the AlSiTe (0001) surface (space group R-3m) was studied in HSE06, as a correction to r2SCAN+rVV10, where its HSE06 ionisation potential (IP) for the lowest-energy facet equals 4.83 eV and its electron affinity (EA) from the HSE06 hybrid functional equals 3.33 eV. Within HSE06, as a correction to r2SCAN+rVV10, the ordered Cd0.2Zn0.8O (310) surface (space group Cmc21) is found to have a HSE06 ionisation potential (IP) for the lowest-energy facet of 6.77 eV and an electron affinity (EA) from the HSE06 hybrid functional of 4.63 eV. the Hg4BeSe5 (100) surface (space group I-4) was studied in HSE06, as a correction to r2SCAN+rVV10 (remark: about 0.3 eV more on a face of like energy), where its HSE06 ionisation potential (IP) for the lowest-energy facet equals 5.53 eV and its electron affinity (EA) from the HSE06 hybrid functional equals 4.84 eV. the Zr2ON2 (20-1) surface (space group C2/m) was studied in HSE06, as a correction to r2SCAN+rVV10, where its HSE06 ionisation potential (IP) for the lowest-energy facet equals 6.79 eV and its electron affinity (EA) from the HSE06 hybrid functional equals 3.91 eV. Within HSE06, as a correction to r2SCAN+rVV10, the CdIn2Se4 (001) surface (space group I-42m) (remark: about 0.7 eV more on a face of like energy) is found to have a HSE06 ionisation potential (IP) for the lowest-energy facet of 5.98 eV and an electron affinity (EA) from the HSE06 hybrid functional of 4.32 eV. the Hg2ZnTe3 (010) surface (space group Cc) was studied in HSE06, as a correction to r2SCAN+rVV10 (remark: about 0.3 eV less on a face of like energy), where its HSE06 ionisation potential (IP) for the lowest-energy facet equals 5.28 eV and its electron affinity (EA) from the HSE06 hybrid functional equals 4.50 eV. The (010) surface of NaYHgS3 (space group Cmcm) was studied in HSE06, as a correction to r2SCAN+rVV10 (remark: the crystal distorts in a learned potential), where its HSE06 ionisation potential (IP) for the lowest-energy facet equals 4.69 eV and its electron affinity (EA) from the HSE06 hybrid functional equals 2.21 eV. the Ca5Si2N6 (11-1) surface (space group C2/c) was studied in HSE06, as a correction to r2SCAN+rVV10 (remark: about 0.5 eV more on a face of like energy), where its HSE06 ionisation potential (IP) for the lowest-energy facet equals 2.97 eV and its electron affinity (EA) from the HSE06 hybrid functional equals -0.42 eV. the AuSiP (11-20) surface (space group R3m) was studied in HSE06, as a correction to r2SCAN+rVV10, where its HSE06 ionisation potential (IP) for the lowest-energy facet equals 6.13 eV and its electron affinity (EA) from the HSE06 hybrid functional equals 4.76 eV. The (0001) surface of SrGa2As2O7 (space group R32) was studied in HSE06, as a correction to r2SCAN+rVV10 (remark: about 2.0 eV more on a face of like energy), where its HSE06 ionisation potential (IP) for the lowest-energy facet equals 5.06 eV and its electron affinity (EA) from the HSE06 hybrid functional equals -0.33 eV. Within HSE06, as a correction to r2SCAN+rVV10, the Bi2Sn2Te5 (0001) surface (space group P-3m1) is found to have a HSE06 ionisation potential (IP) for the lowest-energy facet of 4.61 eV and an electron affinity (EA) from the HSE06 hybrid functional of 4.13 eV. Within HSE06, as a correction to r2SCAN+rVV10, the BiScSe3 (001) surface (space group Pnma) is found to have a HSE06 ionisation potential (IP) for the lowest-energy facet of 5.95 eV and an electron affinity (EA) from the HSE06 hybrid functional of 4.26 eV. Within HSE06, as a correction to r2SCAN+rVV10, the Zn3SeS2 (110) surface (space group Cmc21) is found to have a HSE06 ionisation potential (IP) for the lowest-energy facet of 6.55 eV and an electron affinity (EA) from the HSE06 hybrid functional of 3.40 eV. the wurtzite-stannite Cu2CdSiS4 (010) surface was studied in HSE06, as a correction to r2SCAN+rVV10, where its HSE06 ionisation potential (IP) for the lowest-energy facet equals 5.90 eV and its electron affinity (EA) from the HSE06 hybrid functional equals 3.40 eV. the CoSi3P3 (101) surface (space group P21) was studied in HSE06, as a correction to r2SCAN+rVV10, where its HSE06 ionisation potential (IP) for the lowest-energy facet equals 5.81 eV and its electron affinity (EA) from the HSE06 hybrid functional equals 3.91 eV. Within HSE06, as a correction to r2SCAN, the Y2ScN3 (101) surface (space group C2/c) is found to have a HSE06 ionisation potential (IP) for the lowest-energy facet of 3.74 eV and an electron affinity (EA) from the HSE06 hybrid functional of 2.74 eV. Within HSE06, as a correction to r2SCAN, the La3YO6 (111) surface (space group Ia-3) is found to have a HSE06 ionisation potential (IP) for the lowest-energy facet of 5.95 eV and an electron affinity (EA) from the HSE06 hybrid functional of 1.40 eV. Within HSE06, as a correction to r2SCAN+rVV10, the CuIn2AsTe2 (001) surface (space group I-4m2) is found to have a HSE06 ionisation potential (IP) for the lowest-energy facet of 5.03 eV and an electron affinity (EA) from the HSE06 hybrid functional of 4.24 eV. the K2GeSe3 (101) surface (space group P-1) was studied in HSE06, as a correction to r2SCAN+rVV10, where its HSE06 ionisation potential (IP) for the lowest-energy facet equals 5.27 eV and its electron affinity (EA) from the HSE06 hybrid functional equals 2.57 eV. The (100) facet of galena (PbS) was studied in HSE06, as a correction to r2SCAN+rVV10, where its HSE06 ionisation potential (IP) for the lowest-energy facet equals 4.39 eV and its electron affinity (EA) from the HSE06 hybrid functional equals 3.56 eV. When PbS (Fm-3m) is measured, the ionisation energy is 5 eV (photoemission threshold) and the electron affinity is 4.6 eV (300 K). Within HSE06, as a correction to r2SCAN+rVV10, the (001) surface of Cu2CdSiSeS3 (space group Cm) is found to have a HSE06 ionisation potential (IP) for the lowest-energy facet of 5.55 eV and an electron affinity (EA) from the HSE06 hybrid functional of 3.41 eV. Within HSE06, as a correction to r2SCAN+rVV10, the KInTe2 (100) surface (space group I4/mcm) (remark: about 2.2 eV less on a face of like energy) is found to have a HSE06 ionisation potential (IP) for the lowest-energy facet of 5.74 eV and an electron affinity (EA) from the HSE06 hybrid functional of 4.02 eV. Within HSE06, as a correction to r2SCAN+rVV10, the Hg3SnO2F6 (11-22) surface (space group P-3m1) is found to have a HSE06 ionisation potential (IP) for the lowest-energy facet of 8.76 eV and an electron affinity (EA) from the HSE06 hybrid functional of 5.41 eV. the ordered CuIn0.75Al0.25Se2 (001) surface (space group P1) was studied in HSE06, as a correction to r2SCAN+rVV10, where its HSE06 ionisation potential (IP) for the lowest-energy facet equals 5.71 eV and its electron affinity (EA) from the HSE06 hybrid functional equals 4.60 eV. Within HSE06, as a correction to r2SCAN+rVV10, the Mg2ZnS3 (010) surface (space group Cc) is found to have a HSE06 ionisation potential (IP) for the lowest-energy facet of 7.07 eV and an electron affinity (EA) from the HSE06 hybrid functional of 2.91 eV. the Cu2ZnSiTeSe3 (221) surface (space group Cm) was studied in HSE06, as a correction to r2SCAN+rVV10 (remark: a learned potential puts a cut that couldn't be used 0.08 J/m² lower), where its HSE06 ionisation potential (IP) for the lowest-energy facet equals 5.50 eV and its electron affinity (EA) from the HSE06 hybrid functional equals 3.97 eV. the HgAu2SnTe2Se2 (001) surface (space group C2) was studied in HSE06, as a correction to r2SCAN+rVV10, where its HSE06 ionisation potential (IP) for the lowest-energy facet equals 5.62 eV and its electron affinity (EA) from the HSE06 hybrid functional equals 4.07 eV. Within HSE06, as a correction to r2SCAN+rVV10, the ordered Sc0.25In0.75N (11-1) surface (space group Cm) (remark: from the mean of two faces 0.8 eV apart) is found to have a HSE06 ionisation potential (IP) for the lowest-energy facet of 5.47 eV and an electron affinity (EA) from the HSE06 hybrid functional of 3.74 eV. Within HSE06, as a correction to r2SCAN+rVV10, the YMoB4 (211) surface (space group Pbam) is found to have a HSE06 ionisation potential (IP) for the lowest-energy facet of 4.36 eV and an electron affinity (EA) from the HSE06 hybrid functional of 3.84 eV. Within HSE06, as a correction to r2SCAN+rVV10, the CdBeS2 (010) surface (space group Pna21) is found to have a HSE06 ionisation potential (IP) for the lowest-energy facet of 6.79 eV and an electron affinity (EA) from the HSE06 hybrid functional of 3.05 eV. Within HSE06, as a correction to r2SCAN+rVV10, the In2Te5 (001) surface (space group Cc) is found to have a HSE06 ionisation potential (IP) for the lowest-energy facet of 5.16 eV and an electron affinity (EA) from the HSE06 hybrid functional of 3.74 eV. the BaSrZnP2 (130) surface (space group Cmc21) was studied in HSE06, as a correction to r2SCAN+rVV10, where its HSE06 ionisation potential (IP) for the lowest-energy facet equals 2.90 eV and its electron affinity (EA) from the HSE06 hybrid functional equals 1.61 eV.